Calculated properties

crystal  symmetry  method  total magnetic moment per atom [μ_B/atom]
Ni2PtGa3  Cmmm, #65  PBEsol  0.00